r²SCAN+D3(BJ) run on Mg2SiS4 (P-3m1), +2% uniaxial strain along [11-20], other dimensions held finished: hole mass (harmonic mean over directions) = 1.885 m_e
GFN1-xTB (tight binding) run on WMoS3Se, sheet finished: electron effective mass = 0.51 electron masses
DFT (PBEsol) run on Ba3CaSi2O9 (P-3m1, trigonal) finished: volume = 12.6 Å³ per atom
DFT-LDA run on Rb2LiNF6 (Fm-3m, cubic) (remark: without LO-TO splitting) finished: highest zone-center phonon = 502 cm⁻¹
r2SCAN meta-GGA run on Sn3Pb5O8 (I4mm, tetragonal) finished: density = 8.018 g/cm³, mean distance to the nearest neighbour = 2.234 Å, lattice constant a = 7.829 Å, lattice constant c = 10.27 Å, mean distance from the Sn site to its 4 nearest neighbours = 2.201 Å
SevenNet-l3i5 (machine-learned potential) run on MgIn2HfO6 (R-3, rhombohedral), in the MgLa2HfO6 lattice finished: elastic constant C44 = 49.53 GPa, Poisson's ratio (Hill average) = 0.273, longitudinal speed of sound in a polycrystal = 4.832 km/s, transverse speed of sound in a polycrystal = 2.700 km/s, elastic Debye temperature = 377.5 K
PET-MAD-S 1.6 (machine-learned potential) run on NbMoAuAl5 (Pmm2, orthorhombic) finished: bulk modulus = 137 GPa
evGW0@r²SCAN run on Sr3GeO (Pnma) (remark: doubtful: the k-mesh, or the interpolation on it, may be too coarse) finished: calculated band gap = 0.83 eV
mBEEF run on TaGe (F-43m, cubic) finished: formation energy = 1.16 eV per atom
PET-MAD-S 1.6 (machine-learned potential) run on Li9NTe3 (Pm-3m, cubic) finished: formation energy = -0.95 eV per atom
DFT (PBEsol) run on V3FeAl2C2 (P3m1, trigonal), (0001)-plane biaxial strain: +2% finished: volume = 11.8 Å³ per atom
DFT (PBEsol) run on Pb2HFBr2 (P-4m2, tetragonal) (remark: doubtful: it relaxed to a cell whose proportions differ from the given one's by over 8%) finished: volume = 21.2 Å³ per atom